First-principles data

formula & case & method & bond length r(Rh–C) (reactant 1, reacting bond) [angstrom] & Mayer bond order of the first reactant's reacting rhodium–carbon bond & Hirshfeld charge q_Rh in reactant 1 [e] & separation between the H and O atoms of the second reactant's reacting bond [angstrom] & Mayer's bond order for the reacting hydrogen-oxygen bond in the second-listed reactant \\
\hline
(EtCp)Rh(CO)2 + CH3OH gas-phase protolysis to Rh(CH3O)(CO)2 + EtCpH & EtCpH: 1-ethylcyclopentadiene & ωB97X-D3(BJ) & 2.22 & 1.67 & 0.21 & 0.96 & 0.98 \\